{"compound": "Ta₂W", "space_group": "I4/mmm, tetragonal", "system": "(001) face, 14.6 Å thin film", "method": "WC", "work function [eV]": 4.07}
{"compound": "ZrPdAg", "space_group": "I4mm, tetragonal", "system": "(110) face, 7.4 Å thin film", "method": "hybrid DFT (HSE06)", "remark": "doubtful", "work function [eV]": 4.21}
{"compound": "Mo₂CrRuN₄", "space_group": "P3m1, trigonal", "system": "(112̄0) face, 5.6 Å thin film", "method": "DFT (r2SCAN)", "work function [eV]": 4.41}
{"compound": "MnTe₂", "space_group": "P3̄m1, trigonal", "system": "atomically thin sheet, 3-layer", "method": "r2SCAN+rVV10", "work function [eV]": 5.02}
{"compound": "Ti₄Nb₄Ir", "space_group": "I4/mmm, tetragonal", "system": "(110) face, 13.6 Å thin film", "method": "hybrid DFT (HSE06)", "work function [eV]": 4.88}
{"compound": "MnSeF", "space_group": "P3m1, trigonal", "system": "atomically thin sheet, 2-layer", "method": "LDA+U", "remark": "doubtful", "work function [eV]": 5.96}
{"compound": "VW", "system": "(100)-oriented film, thickness of about 8 Å, with substitution of the outermost V by Zr", "method": "DFT (r2SCAN)", "work function [eV]": 3.81}
{"compound": "Zr₃Ag₅", "space_group": "P4/mmm, tetragonal", "system": "(110) face, 11.8 Å thin film", "method": "DFT (r2SCAN)", "work function [eV]": 4.19}